{"formula": "isolated slab with 6 metal-atom layers built from bulk non-polar Pbcn HfO2 in the (001) orientation", "case": "indexed on a 4.9 × 5.7 × 5.2 Å cell, with 1 H2O taken up on each face per 28 Å² cell", "xc": "one-shot HSE06 on r2SCAN+rVV10 orbitals and geometries", "remark": "this method missed its lab check; sensitive to the arrangement of H; the k-mesh can miss a band edge", "ionization energy from the bulk VBM averaged over both surfaces [eV]": 7.50}
{"formula": "single interstitial Nb atom in a-Ru50Ta50", "case": "relaxed from the largest voids, mean over sites", "xc": "r²SCAN", "remark": "not checked against measurements; a learned potential made the glass; other atoms move most in some hops", "insertion energy at the transition state of the easiest hop, with respect to bulk Nb [eV]": 2.19}
{"formula": "diamond cubic Si", "sg": "Fd-3m", "case": "Ag on Si's site, charge +1", "xc": "r²SCAN", "remark": "rough, as its electronic state depends on the k-points; sensitive to a small gap between the defect's levels", "radial force constant of the shortest Ag–Si pair [eV/Å²]": 6.0, "Ag–Si stretching force constant for the 2nd to 3rd nearest Si atoms [eV/Å²]": 4.3, "k_stretch(Ag–Si) for the 4th nearest Si [eV/Å²]": 3.6}
{"formula": "elementary step MoO2Br2* → MoO2Br* + Br* on H-covered Mo(110) with 5.3 preadsorbed H atoms per nm²", "case": "1.12 nm² cell", "xc": "optB88-vdW//rev-vdW-DF2", "remark": "the same calculation in rev-vdW-DF2 missed its lab check on clean surfaces' barriers; it may split as it lands", "forward barrier Ea,fwd, referenced to the adsorbed reactant [eV]": 0.40}